Calculated properties

compound	space group	system	theory	remark	result
ordered Hf₀.₅Zr₀.₅Se₁.₅Te₀.₅	P3m1, trigonal	uniaxial strain ε = -1.5% along [11̄00]	rVV10	-	lowest zone-center optical phonon frequency (negative if imaginary) 22.00 1/cm
Ga₂Al₂N₃Sb	C2, monoclinic	-	PET-OMAD-S (machine-learned potential)	-	bulk modulus B 128 GPa
CsLaTl2I6	R3	-	DFT-PBEsol	-	cell volume per atom 49.2 Å^3/atom
RbLi₂F₃	I4/mmm, tetragonal	-	DFT (LDA)	doubtful	directional harmonic mean hole mass ⟨1/m_h*⟩⁻¹ 2.391 m_0
MgYScNi₂	I4̄m2, tetragonal	using the MgYScPt₂ cell parameters	DFT-PBEsol	-	lowest zone-center optical phonon frequency (negative if imaginary) 68.62 1/cm
La₂AgIn₃	P3m1, trigonal	-	PET-OMAD-S (machine-learned potential)	without LO-TO splitting	highest phonon wavenumber at q = 0 (without LO–TO splitting) 153 1/cm
Zr₅Li	P4/mmm, tetragonal	-	PET-MAD-S 1.6 (machine-learned potential)	-	cell volume per atom 22.5 Å^3/atom
ordered YNiGe₀.₅Si₀.₅	P6̄m2, hexagonal	-	DFT-PBEsol	-	ρ 6.272 g/cm³; mean nearest-neighbor separation 2.565 Å; lattice parameter a 4.097 Å; unit cell dimension c 7.210 Å; ⟨d⟩ from the Y site to its 12 NNs 2.974 Å